Calculated properties

| Crystal | Space group | System | experimental value | Theory | Remark | Result |
|---|---|---|---|---|---|---|
| MgCdZnS3 (010) | Imm2 | 7.9 Å film | - | PBEsol | - | electron affinity χ 3.9 eV |
| BaMnP2S8 | P-3 | point defect Ti_P, 1 in 6 | - | PBEsol | doubtful: the moment doesn't fit the electron count, so bands are partly filled on this k-mesh | total magnetization of the cell 8.291 μB; highest spin magnetic moment among all atomic sites 2.504 μB |
| Ba6Pd2Zn | P-31m | - | - | MACE-MPA-0 (machine-learned potential) | - | volume per atom 49 Å3/atom |
| chalcopyrite copper gallium telluride | - | point defect Ti_Cu, 1 in 8 | undoped CuGaTe2 (chalcopyrite, I-42d): band gap 1.23 eV | HISS | doubtful: the moment doesn't fit the electron count, so bands are partly filled on this k-mesh | calculated widest gap in the density of states around EF 1.724 eV; calculated gap between the highest occupied and lowest unoccupied levels 0.000 eV; total magnetization of the cell 2 μB; highest spin magnetic moment among all atomic sites 1.710 μB |
| MgRhCoSi | F-43m | - | - | LDA | - | calculated E_gap 0.0 eV |
| ScNi2Zn (110) | P4/mmm | 11.0 Å film | - | PBEsol | - | calculated E_gap 0.0 eV |
| Sc5In3N8 | Fmm2 | neutral point defect In_Sc (site 2 of 4), 48-atom cell | - | HSE06 | - | average displacement of first-nearest-neighbor atoms away from the defect site 0.047 angstrom; maximum host-atom displacement Δr_max 0.058 angstrom |
| beta-niobium subcarbide | - | point defect Rh_Nb, 1 in 18 | - | r²SCAN | - | N(E) within ~0.4 eV of EF 0.427 states/eV per atom |
| Cd5Hg2ZnS8 | Cm | neutral point defect Zn_Hg (site 2 of 2), 48-atom cell | - | mBEEF | - | calculated widest gap in the density of states around EF 1.487 eV; calculated gap between the highest occupied and lowest unoccupied levels 1.487 eV |
| Al4BN2As3 | Cm | - | - | PBEsol | - | N(E) within ~0.4 eV of EF 0.154 states/eV per atom |
| K4H3F (100) | I4/mmm | 13.7 Å film | - | PBEsol | - | calculated direct band gap 3.256 eV |
| TiAl6 | C2/m | neutral Ti vacancy, 56-atom cell | - | r²SCAN | - | N(E) within ~0.4 eV of EF 0.560 states/eV per atom |
| Ag2Cu4Al | R3m | - | - | r²SCAN | - | ΔHf 0.1 eV/atom |
| Rb6Na2Au4BiSb3 | Cm | - | - | HSE06 | - | mixing enthalpy with respect to Pm Rb3NaAu2Sb2 and Pm Rb3NaAu2Bi2 1.622 meV atom⁻¹ |
| Sr8Ag (001) | I4/mmm | 6.6 Å film | - | r²SCAN | - | N(E) within ~0.2 eV of EF 1.129 states/eV per atom |
| Ba2LuWO6 | Fm-3m | (110) surface, 8.8 Å film | - | N12 | - | N(E) within ~0.2 eV of EF 0.447 states/eV per atom |
| HfZrNb2Sn2 | Fmm2 | - | - | PBEsol+DMFT | - | maximum dynamically screened moment of a d shell in the paramagnetic state 0.113 μB; max. d-shell μ_inst 1.725 μB; mass enhancement factor 1.063 |
| BiIn3Sb2Te9 | P1 | neutral Bi-on-In antisite (site 1 of 3), 30-atom cell | - | LDA | - | calculated gap between the highest occupied and lowest unoccupied levels 0.000 eV |
| Ti4C3N | Pm-3m | point defect P_N, 1 in 4 | - | r²SCAN | doubtful | ΔE_sub 3.6 eV |
| B2 RhAl | Pm-3m | Ru substituting for Al, 6.25% Ru | - | PBEsol+DMFT | - | maximum dynamically screened moment of a d shell in the paramagnetic state 1.363 μB; max. d-shell μ_inst 1.902 μB |
| Co2N (dicobalt nitride) | - | thin (100)-oriented layer, about 8 Å thick, with Ir for the outermost Co | - | PBEsol | - | workfunction 5.3 eV |
| SrAu3Sn3 (001) | Pmmn | 9.5 Å film | - | r2SCAN+SOC | doubtful: it includes the strain energy of another functional's geometry | specific surface energy 0.5 J m-2 |
| Mg2Cd2S3Te (11-20) | R3m | 10.5 Å film | - | r²SCAN | - | ionization potential 5.8 eV |
| Ga4NPAs2 (100) | I-42m | 8.0 Å film | - | PBEsol | - | specific surface energy 1.2 J m-2 |
| Y5CS5 | C2/m | - | - | SevenNet-0 (machine-learned potential) | without LO-TO splitting | highest phonon wavenumber at q = 0 (without LO–TO splitting) 371 1/cm |
| L12 Pt3Ag | Pm-3m | Sc substituting for Pt, 1 in 24 | - | HSE06 | - | N(E) within ~0.4 eV of EF 0.559 states/eV per atom |
| YSiGeTaO8 | I-4m2 | - | - | MACE-MPA-0 (machine-learned potential) | - | isotropic shear modulus μ (Hill approximation) 69.83 GPa; modulus of elasticity (Hill average) 185.4 GPa; elastic constant C11 302.3 GPa; elastic constant C12 65.56 GPa; elastic constant C13 118.7 GPa; elastic constant C33 454.7 GPa |
| BaZrAs2O8 | C2/m | - | - | N12 | - | calculated widest gap in the density of states around EF 3.881 eV; calculated gap between the highest occupied and lowest unoccupied levels 3.881 eV |
| SnGe | R-3m | point defect Si_Sn (next to 4 Ge), 1 in 16 | - | AM05 | doubtful: it includes the strain energy of another functional's geometry | ΔE_sub 0.3 eV |
| In4BSb5 | Cm | point defect Ga_In (site 1 of 2), 1 in 12 | - | PBEsol | - | N(E) within ~0.4 eV of EF 0.084 states/eV per atom |
| Pb5Cd2Se2Te5 | Cm | point defect P_Te (site 2 of 5), 1 in 15 | - | MACE-MPA-0 (machine-learned potential) | - | ΔE_sub 1.2 eV |
| In6AlAs6Sb | Cm | point defect Sn_As (site 2 of 6), 1 in 18 | - | r²SCAN | - | ΔE_sub 1.6 eV |